Calculated properties

LuCoB4 (Cmmm) was studied in time-dependent LDA, where its TDDFT principal electron energy-loss peak position equals 22.3 eV. Mn2OF2 (Cc, #9) was studied in time-dependent LDA, where its TDDFT principal electron energy-loss peak position equals 23.2 eV.